Simulation summary

crystal  symmetry  system  functional  remark  result
orthorhombic Cu₄AuZn₃  Pmma  197Au Mössbauer spectrum  DFT (r2SCAN)  -  nuclear quadrupole splitting of Au 0.31 mm/s
stibiocolumbite (NbSbO₄)  -  Va(Nb)  r²SCAN with HSE06 band edges  -  E(-1/-3) - E_VBM 1.24 eV
hexagonal Bi₂Ge₃O₉  P6₃/m  Al(Ge), at the chemical potential limit most favorable to the defect  r²SCAN with HSE06 band edges  -  formation energy (E_F = E_g/2) 0.48 eV
SrN  C2/m  at 300 K  DFT (r2SCAN)  -  percentage contribution of four-phonon processes to the scattering of heat-carrying phonons 10
brannerite-type zinc metavanadate  -  Si(V), at the chemical potential limit most favorable to the defect  r²SCAN with HSE06 band edges  -  formation energy (E_F = E_g/2) 2.02 eV
cubic TiRuRhGa  F-43m  holes  HSE06 + spin-orbit coupling  -  S at carrier concentration 1e+18 cm⁻³ and T = 900 K 20 μV K⁻¹; S at carrier concentration 1e+19 cm⁻³ and T = 900 K 31 μV K⁻¹; S at carrier concentration 1e+20 cm⁻³ and T = 900 K 96 μV K⁻¹
Mg₂NF(001) (I4₁/amd)/CaPtO₃(010) (Cmcm) heterojunction  -  -  r²SCAN+rVV10 with HSE06 band edges  -  valence band discontinuity ΔE_v (positive if higher in Mg₂NF) 0.49 eV; conduction band discontinuity ΔE_c (positive if higher in Mg₂NF) 1.07 eV
monoclinic Ba₂Sc₂(B₂O₅)(BO₃)₂  C2/c  La(Ba), at the chemical potential limit most favorable to the defect  r²SCAN with HSE06 band edges  further charges may be stable  formation energy (E_F = E_g/2) -0.26 eV
tetragonal V₂Pd₃  I4/mmm  -  r²SCAN + spin-orbit coupling  -  local orbital moment on V with [0 1 0.88] as the spin quantisation axis -0.013 Bohr magnetons; local orbital moment on V with [0 1 −0.02] as the spin quantisation axis -0.002 Bohr magnetons
RbEuHgSe3  Cmcm  -  r²SCAN+rVV10  -  Hg NQCC (absolute value) 173 MHz; highest Hg NQR frequency 87.9 MHz
tetragonal NiRh₂Ir  P4mm  -  DFT (r2SCAN)  -  EFG tensor eigenvalue V_zz for Ir 4.78 ×10²¹ V/m²; (V_xx − V_yy)/V_zz at the Ir site 0.00
tetragonal SrCu₂O₄  I4₁/a  Fe(Cu), atomic chemical potentials pinned by the products of host decomposition  r²SCAN with HSE06 band edges  further charges may be stable  formation energy (E_F = E_g/2) 0.16 eV